| Formula | Symmetry | Theory | Result |
|---|---|---|---|
| RbAg₂ThCl₈ | P1̄ | r2SCAN+rVV10 | nearest-neighbour Ag–Cl distance 2.45 angstrom; nearest-neighbour Th–Cl distance 2.67 angstrom; nearest-neighbour Rb–Cl distance 3.27 angstrom |
| ZrPdIn | P6̄2m | r2SCAN | nearest-neighbour Pd–In distance 2.70 angstrom; nearest-neighbour Zr–Pd distance 2.91 angstrom |
| WMo₁₄Cr | P4/mmm | r2SCAN | nearest-neighbour Mo–Cr distance 2.70 angstrom; minimum Mo–Mo interatomic distance 2.71 angstrom; nearest-neighbour W–Mo distance 2.72 angstrom |
| Sc₂MnRh₉ | P4/mmm | r2SCAN | nearest-neighbour Mn–Rh distance 2.67 angstrom; minimum Rh–Rh interatomic distance 2.67 angstrom; nearest-neighbour Sc–Rh distance 2.73 angstrom |
| La₄Zn₃Ge | P4/mmm | r2SCAN | nearest-neighbour La–Ge distance 3.16 angstrom; nearest-neighbour La–Zn distance 3.25 angstrom |
| CaMgRh | Imma | r2SCAN | nearest-neighbour Mg–Rh distance 2.74 angstrom; nearest-neighbour Ca–Rh distance 2.83 angstrom |
| RbCaZnF₆ | Imma | r2SCAN | nearest-neighbour Zn–F distance 1.87 angstrom; nearest-neighbour Ca–F distance 2.20 angstrom; nearest-neighbour Rb–F distance 2.75 angstrom |
| MnAg3Au4 | I4/mmm | r2SCAN | nearest-neighbour Ag–Au distance 2.85 angstrom; nearest-neighbour Mn–Au distance 2.85 angstrom; minimum Ag–Ag interatomic distance 2.91 angstrom |